Computed values

| crystal | space group | system | functional | remark | result |
|---|---|---|---|---|---|
| Cs2BaZn4Ga4Sb8O32 | P1 | - | r²SCAN | - | formation energy from the elements -1.8 eV/atom |
| alpha-Co2P2O7 | P21/c | - | r²SCAN+U | - | bulk modulus B 131 GPa |
| FeIr2Zn | P-6m2 | - | r²SCAN | - | D_calc 15.42 g/cc; cohesive energy 5.26 eV/atom; density of states at the Fermi energy 0.453 per eV per atom |
| Ni(NO3)2 (nickel nitrate) | P-1 | - | r²SCAN+U+rVV10 | - | elastic shear modulus 18 GPa; E-modulus 41 GPa |
| SnSiSe4 | I-4 | (114) surface plane | r²SCAN+rVV10 | - | γ_surf 0.6 J m-2 |
| SrIn2O4 (strontium indate) | Fd-3m | - | r²SCAN | - | D_calc 5.96 g/cc; cohesive energy 4.75 eV/atom |
| Pt7Cu2 | P-31m | - | r²SCAN | - | bulk modulus B 249 GPa |
| RbY2AgSe4 | Cmcm | - | r²SCAN+rVV10 | - | energy relative to competing phases 19 meV/atom |
| InAlO3 | R3c | - | r²SCAN | - | D_calc 6.20 g/cc; energy relative to competing phases 60 meV/atom; cohesive energy 5.42 eV/atom |
| MgGa2S4 (magnesium thiogallate) | Pnma | - | r²SCAN+rVV10 | - | D_calc 3.56 g/cc; energy relative to competing phases 41 meV/atom; cohesive energy 3.92 eV/atom |
| Y3TiO6 | R-3 | - | r²SCAN+U | the magnetic order is undecided | highest magnetic moment on any atom 0.72 μB; magnetization 0.08 T; energy of the lowest non-ferromagnetic order relative to the ferromagnetic state 0.0 meV per magnetic atom |
| Li2Ti4N5 | C2/m | - | r²SCAN | - | volume per atom 10 Å3/atom |
| Cd(OH)Cl | P-3m1 | (0001) surface | HSE06, as a correction to r²SCAN | - | ionisation potential at the HSE06 level 8.87 eV; HSE06 electron affinity 5.37 eV |
| Y4CoIr3Al4 | Pm | (101) surface | r²SCAN | - | γ_surf 1.4 J m-2 |
| strontium hexaaluminate (SrAl12O19) | - | - | an optimally tuned hybrid (PBE-based) | - | optimally tuned αSR 34.6 %; spread Ω of the Wannier function used in the optimal tuning 1.04 Å² |
| RaAc11Sb4Te8 | P4/mmm | - | r²SCAN+rVV10 | - | magnetization M 0.0 μB per atom |
| Tb2MgNi2 | P4/mbm | - | r²SCAN | - | volume per atom 20 Å3/atom |
| Rb7LiPb8O12 | P1 | (010) surface plane | r²SCAN | - | γ_surf 0.3 J m-2 |
| GaBrCl2 | Fddd | - | r²SCAN+rVV10 | - | volume per atom 24 Å3/atom |
| Sc2InSe | P63/mmc | - | r²SCAN | - | theoretical band gap 0.0 eV |
| Mg27Cd8SiTe36 | P-4m2 | - | HSEsol | - | volume per atom 33 Å3/atom |
| B2 TiRu | Pm-3m | isolated Sb solute atom | r²SCAN | - | dissolution energy of antimony -0.55 eV; solution enthalpy ΔH_sol of Sb at the solid solubility limit 0.03 eV; lattice volume change per dissolved antimony atom 4.0 Å³; E_bind(Sb–vac) 0.29 eV |
| Mg3Ni2Ge | Fd-3m | (111) surface plane, slab: large | r²SCAN | - | Cl adsorption energy (r2SCAN) -2.52 eV; OH adsorption energy using the regularized-restored SCAN (r²SCAN) functional -2.11 eV; E_ads(Cl) − E_ads(OH) (r²SCAN) -0.42 eV |
| AuTi6O12Cl | C2/c | (100) surface | r²SCAN | - | γ_surf 0.5 J m-2 |
| BaSrSb | I4/mmm | (110) surface plane | r²SCAN+rVV10 | - | E_vac − EF 2.1 eV |
| KB4O6 | P-3 | - | r²SCAN | - | D_calc 2.26 g/cc; cohesive energy 6.30 eV/atom |
| Ti2Cu12O | P-3 | - | r²SCAN | - | magnetization M 0.0 μB per atom |
| Ti15S28 | R32 | - | r²SCAN+rVV10 | - | magnetization M 0.0 μB per atom |
| Sc12Co4IrSn | Immm | - | r²SCAN | the magnetic order is undecided | highest magnetic moment on any atom 0.45 μB; magnetization 0.00 T; magnitude of the spin polarization at the Fermi level 1 %; energy of the lowest non-ferromagnetic order relative to the ferromagnetic state 0.0 meV per magnetic atom |
| LiInSe2 (lithium indium diselenide) | Pna21 | - | r²SCAN+rVV10 | - | bulk modulus B 35 GPa |
| Ti5Sn4 | P63/mcm | - | r²SCAN | - | theoretical band gap 0.0 eV |
| MgPdBi | P63/mmc | (10-11) surface plane | r²SCAN+rVV10 | - | E_vac − EF 4.3 eV |